{"formula": "wurtzite SiGe", "sg": "P63mc", "xc": "DFT (PBE)", "G_Hill [GPa]": 55.75, "Hill Young's modulus EH [GPa]": 133.7, "elastic stiffness coefficient c11 [GPa]": 157.6, "elastic stiffness coefficient c12 [GPa]": 39.04, "elastic stiffness coefficient c13 [GPa]": 23.25}
{"formula": "MnVSb2", "sg": "P-3m1", "xc": "PET-OMat-S (machine-learned potential)", "bulk modulus B [GPa]": 67}
{"formula": "ZrTi3Si4", "sg": "P21/m", "case": "+2.25% axial strain in the [010] direction", "xc": "DFT (PBEsol)", "strain energy per atom [meV/atom]": 4.825, "σ (uniaxial, tension positive) [GPa]": 4.574}
{"formula": "CoRh2CuAl8", "sg": "Cmmm", "case": "-3% equibiaxial strain in (100), other strain components zero", "xc": "DFT (PBE)", "electronic density of states near the Fermi level (within about 0.4 eV) [states/eV per atom]": 0.412, "strain energy per atom [meV/atom]": 25.63, "mean biaxial stress (tension positive) [GPa]": -8.908}
{"formula": "PbBr4", "sg": "P-43m", "case": "cell parameters taken from SnBr4", "xc": "HSE06@PBE", "computed minimum direct band gap [eV]": 1.522}
{"formula": "HgZnSeTe", "sg": "P3m1", "case": "cell parameters taken from HgZnSTe", "xc": "HSE06 hybrid DFT", "computed energy gap [eV]": 0.00}
{"formula": "HfNbC2", "sg": "P4/mmm", "xc": "PET-MAD-S 1.6 (machine-learned potential)", "bulk modulus B [GPa]": 252}
{"formula": "B6N5Sb", "sg": "P-6m2", "xc": "rev-vdW-DF2", "formation energy from the elements [eV per atom]": 0.66}
{"formula": "Co7Pd3", "sg": "P3m1", "case": "-1% axial strain in the [1-100] direction", "xc": "DFT (PBE)", "electronic density of states near the Fermi level (within about 0.2 eV) [states/eV per atom]": 0.935, "degree of spin polarisation around EF [%]": -66.93, "largest single-site spin moment (m_max) [μB]": 1.896, "strain energy per atom [meV/atom]": 0.857, "σ (uniaxial, tension positive) [GPa]": -2.275}
{"formula": "MoTe2", "case": "ultrathin sheet", "xc": "DFT (PBEsol)", "softest optical mode frequency at q = 0 (negative if unstable) [cm-1]": 118.0}
{"formula": "WTeSe", "case": "ultrathin sheet", "xc": "rev-vdW-DF2", "E_vac − E_VBM [eV]": 4.87}
{"formula": "Ag7Cd", "sg": "Cmmm", "case": "(010) plane strained biaxially by +2%", "xc": "GFN1-xTB (tight binding)", "cell volume per atom [Å^3/atom]": 19.0}